When Hf4NbFe5 (space group P4/mmm) (FM ordering) is calculated with LDA (VWN), the net magnetic moment is 0.08 μB per atom.
We ran OFR2 on B19 WIr (uniaxial [001] strain of +1.2%) (remark: doubtful) and found that its mean Fermi velocity is 5.303 10⁵ m/s.